Calculated properties

[DFT (PBEsol)] Y2ZrO5 (yttrium zirconium oxide) [No. 15], nitrogen atom occupying an oxygen lattice site (N(O)) (site 3 of 3), substituted fraction x = 1/20: ΔE_sub = 5.4 eV
[DFT (LDA)] Ca4Ru4BC3 [No. 107]: calculated band gap E_g = 0.0 eV
[DFT (LDA)] Mg6In2N (magnesium indium nitride) [No. 225], neutral indium vacancy (V(In)), supercell size: 72 atoms: DOS near E_F (about ±0.4 eV) = 0.364 states/eV per atom
[DFT (PBEsol)] Ba4PtO6 (barium platinum oxide) [No. 167], indium atom occupying a platinum lattice site (In(Pt)), substituted fraction x = 1/4 (remark: doubtful: the moment doesn't fit the electron count, so bands are partly filled on this k-mesh): total spin moment m_s of the cell = 0.664 μB, largest atomic spin magnetic moment = 0.088 μB
[SevenNet-0 (machine-learned potential)] Cu-Ag compound CuAg3 [No. 194]: mixing energy relative to Ag and Cu in the P63/mmc structure = 74.47 meV atom⁻¹
[DFT (r2SCAN)] L12 FePd3 [Pm-3m], (311) surface, 4.6 Å film: net magnetization = 1.1 Bohr magnetons per atom
[AM05] Rb2PbO3 [Pnma], Ga substituting for Pb, 1 in 4: total spin moment m_s of the cell = 1.003 μB, largest atomic spin magnetic moment = 0.467 μB
[DFT (r2SCAN)] MgLa3Pt2AuIn2 (1 1 0) surface [No. 38], 8.0 Å slab: surface formation energy = 1.1 J m⁻²
[DFT (PBEsol)] B5P2AsBi2 [No. 1]: average electron effective mass = 0.27 mₑ
[DFT (PBEsol)] EuI2 [Pbca], Se substituting for I (3-fold site), 1 in 16: lattice parameter along the a axis = 7.656 Å, b = 14.64 Å, c = 8.024 Å, average nearest-neighbor distance at the 3-coordinate dopant site = 2.850 Å, relative change in mean atomic volume = -2.108 %
[AM05] MgLaPtGe2 (magnesium lanthanum platinum germanide) [No. 119], neutral lanthanum vacancy (V(La)), 25-atom supercell, referenced to the pure elements (remark: doubtful: it includes the strain energy of another functional's geometry): energy of formation = 4.7 eV
[SCAN+rVV10] 2H-MoTe2 [P63/mmc], As substituting for Mo, 1 in 8: ΔE_sub = 3.0 eV
[PET-MAD-S 1.6 (machine-learned potential)] NaBaAgSnSe4 [I-4]: ΔE_f = -1.1 eV per atom
[hybrid DFT (HSE06)] Ti7BiGa4N4 (titanium bismuth gallium nitride) [No. 8], two dopants in close proximity: DOS near E_F (about ±0.4 eV) = 0.333 states/eV per atom
[HSE03] ScNbSi (scandium niobium silicide) [No. 129]: calculated band gap E_g = 0.0 eV
[DFT (r2SCAN)] Mn-Fe-Co compound MnFe2Co [No. 187]: net magnetization = 2.8 Bohr magnetons per atom
[vdW-DF-C09] MgZn3Ge2O8 [No. 166]: average electron effective mass = 0.24 mₑ
[DFT (PBEsol)] RbBeF3 (rubidium beryllium fluoride) [No. 19], neutral fluorine vacancy (V(F)) (site 3 of 3), 40-atom supercell, referenced to the pure elements: energy of formation = 6.7 eV
[r²SCAN-L] Y-Pt-Al compound Y2Pt6Al [No. 12] (remark: doubtful: it includes the strain energy of another functional's geometry): ΔE_f = -1.1 eV per atom
[DFT (PBEsol)] YTaIr2Sb2 (yttrium tantalum iridium antimonide) [No. 31], (1 1 0) face, 12.0 Å slab (remark: doubtful: the gap is so narrow that the bands may be crossed or inverted): calculated lowest direct bandgap = 0.104 eV
[hybrid DFT (HSE06)] YInZnS3 (yttrium indium zinc sulfide) [No. 63], neutral zinc-on-indium antisite defect (Zn(In)), 36-atom supercell, referenced to the pure elements (remark: doubtful: the cell's symmetry or starting geometry may have kept it from a lower structure): energy of formation = 1.5 eV
[DFT (r2SCAN)] Mg-La-Pd-Ag compound MgLaPdAg [No. 160], (11-20) face, 9.3 Å slab: DOS near E_F (about ±0.2 eV) = 0.603 states/eV per atom
[TM] Pt-Au-Ag compound PtAuAg2 [No. 166], (11-20) face, 7.0 Å slab (remark: doubtful: it includes the strain energy of another functional's geometry): surface formation energy = 1.7 J m⁻²
[hybrid DFT (HSE06)] Zr-Nb-Mn compound ZrNb4Mn5 [No. 123], (1 0 1) face, 11.9 Å slab (remark: doubtful: it includes the strain energy of another functional's geometry): surface formation energy = 1.6 J m⁻²
[PET-OMAD-S (machine-learned potential)] La-Cu-In compound LaCuIn3 [No. 42]: G_VRH = 28.49 GPa, E_VRH = 74.62 GPa, Poisson's ratio (Hill) = 0.310, longitudinal acoustic velocity (polycrystalline average) = 3.638 km s⁻¹, polycrystalline transverse sound velocity = 1.910 km s⁻¹, Debye temperature from elastic constants = 222.8 K
[hybrid DFT (HSE06)] Y-Pd-Au compound YPd3Au4 [No. 139], (1 0 0) face, 8.1 Å slab (remark: doubtful): DOS near E_F (about ±0.2 eV) = 0.253 states/eV per atom
[PBEsol+DMFT] Fe2P2O7 [No. 12]: long-time d-shell moment in the paramagnet (maximum over sites) = 3.874 μB, largest instantaneous d-shell magnetic moment = 3.890 μB
[DFT (PBEsol)] Hf-Zr-Ag compound HfZrAg [No. 107]: cell volume per atom = 20 A^3/atom
[r²SCAN+SOC] HfTi3C2 (hafnium titanium carbide) [No. 194], neutral interstitial hydrogen (H(i)), 48-atom supercell, referenced to the pure elements (remark: doubtful: it includes the strain energy of another functional's geometry): energy of formation = -0.7 eV
[DFT (r2SCAN)] K5PdO2Br [No. 123], calcium atom occupying a potassium lattice site (Ca(K)) (10-fold site), substituted fraction x = 1/20 (remark: doubtful): total spin moment m_s of the cell = 0.908 μB
[WC] SrHOI [P63mc], Te substituting for I, 1 in 8 (remark: doubtful: the moment doesn't fit the electron count, so bands are partly filled on this k-mesh): total spin moment m_s of the cell = 0.778 μB, largest atomic spin magnetic moment = 0.246 μB
[hybrid DFT (HSE06)] Sc2CrH6 [Fm-3m], neutral H vacancy, 36-atom cell, from the pure elements (remark: doubtful: it includes the strain energy of another functional's geometry): energy of formation = 1.6 eV